{"formula": "AuNb2Te4", "sg": "C2/m", "xc": "r²SCAN+rVV10", "volume per atom [A^3/atom]": 24.8}
{"formula": "Pd2ZrGa", "sg": "Pmmn, #59", "xc": "r2SCAN meta-GGA", "Pd–Ga nearest-neighbor distance [Å]": 2.69, "Pd–Zr nearest-neighbor distance [Å]": 2.78}
{"formula": "M'-DyTaO4", "xc": "r2SCAN meta-GGA", "remark": "4f levels left out", "theoretical V(∂Eg^dir/∂V) [eV]": -1.61, "inverse volume compressibility [GPa]": 160}
{"formula": "Mn2Pd3Pt7", "sg": "Fmmm", "xc": "r2SCAN meta-GGA", "bandgap calculated with spin–orbit coupling (SOC) [eV]": 0.00}